tantalum tungsten carbide (TaWC2), (11-20) surface slab, ~7 Å thick, outermost Ta replaced by Nb / HISS / average DOS within approximately ±0.2 eV of the Fermi level 0.382 states/eV per atom
ordered Cs0.6Rb0.4I, (100) surface slab, t_film ≈ 8 Å, surface ∥ parent {211}_cubic, outermost Cs → Tl / HSE06 / ionization energy 5.99 eV
Co3Pd (P63/mmc) / HSE06 / net magnetization 1.56 μB per atom
Ti4Rh3Co (P4/mmm), V substituting for Ti (13-fold site), 1 in 16 / r²SCAN+rVV10 (remark: doubtful: it includes the strain energy of another functional's geometry) / substitution energy E_sub 0.61 eV
PtSi (I4/mcm), (100) surface, 8.2 Å film / HSE06 (remark: doubtful: it includes the strain energy of another functional's geometry) / surface energy γ 1.35 J m-2
Fe-Ni compound FeNi5 (P4/mmm, No. 123), (110) face, 6.9 Å slab / r2SCAN / average DOS within approximately ±0.2 eV of the Fermi level 1.060 states/eV per atom / spin polarization ratio near the Fermi energy -70.36 % / largest single-site spin moment (m_max) 3.326 Bohr magnetons
SrPb2O2Cl2 (C2/m, No. 12) / HISS (remark: doubtful) / hole eff. mass (directional harmonic avg.) 2.440 m_e
hafnium nickel silicide (HfNi9Si2) (P4/mmm, No. 123), neutral missing Ni atom (v_Ni) (site 2 of 4), 48-atom host supercell / PBEsol / average DOS within approximately ±0.4 eV of the Fermi level 0.568 states/eV per atom
Mo-Cr-Ir compound Mo2CrIr5 (Amm2, No. 38), neutral Cr on the Mo site (Cr_Mo) (next to 2 Cr, 8 Ir and 2 Mo), 32-site supercell, all Δμ = 0 relative to the elemental phases / PBEsol / E_f 0.25 eV
Au3InAl (P21/m), (010) surface, 8.5 Å film / PBEsol / electron work function 4.58 eV
wurtzstannite Cu2ZnSiSe4, Pb at the Zn position (Pb_Zn), 1-in-4 replacement / LDA (remark: doubtful: it includes the strain energy of another functional's geometry) / substitution energy E_sub 1.25 eV
WAl (P4/nmm), (001) surface, 11.6 Å film / PBEsol / average DOS within approximately ±0.2 eV of the Fermi level 0.211 states/eV per atom
NaLiPo (P4/nmm, No. 129), Zn at the Li position (Zn_Li), 1-in-8 replacement / PBEsol / substitution energy E_sub 2.01 eV
Hf-Co compound Hf3Co (Cmcm, No. 63), Rh at the Co position (Rh_Co), Rh doping level: 16.7% / PBEsol / average DOS within approximately ±0.4 eV of the Fermi level 1.139 states/eV per atom
tantalum niobium germanide (Ta4NbGe3) (I4/mcm, No. 140) / PBEsol / average DOS within approximately ±0.4 eV of the Fermi level 0.514 states/eV per atom / VRH shear modulus G 108.0 GPa / polycrystalline Young's modulus (Hill) 276.4 GPa / elastic stiffness coefficient c11 400.5 GPa / elastic stiffness coefficient c12 139.4 GPa / elastic stiffness coefficient c13 118.4 GPa
Ta2Fe7NiRh2 (P21), middle pair / HSE06 (remark: doubtful: it includes the strain energy of another functional's geometry) / pair association energy (negative favors association) -0.087 eV
Zr-V-Ni compound Zr2VNi3 (R-3m, No. 166), neutral Zr on the vanadium site (Zr_V), 24-atom host supercell / r2SCAN / average DOS within approximately ±0.4 eV of the Fermi level 1.126 states/eV per atom
Sc-Pd-In compound Sc3Pd2In3 (P-62m, No. 189), Zn at the In position (Zn_In), 1-in-9 replacement / r2SCAN / substitution energy E_sub 0.51 eV
(010)-oriented Ga5PAs3Sb surface (Imm2, No. 44), 8.1 Å slab / HSE06 / computed band gap 1.34 eV
Cs4RuO4 (C2/m), (010) surface, 9.9 Å film / LDA / electron affinity 2.38 eV
Hf2ZrPdNiCuAl3 (Pm, No. 6) / HSE06 / mean atomic volume 16.5 Å3/atom
TiCo2NiSi2 (Pmn21), (100) surface, 5.4 Å film / PBEsol / surface energy γ 2.55 J m-2
Ba2AuSb, (110) film, about 12 Å thick (on the ordered crystal's own axes), with Bi for the outermost Sb / r2SCAN / ionization energy 3.05 eV
palladium indium antimonide (Pd6InSb) (I4/mmm, No. 139) / optB88-vdW / average DOS within approximately ±0.4 eV of the Fermi level 0.520 states/eV per atom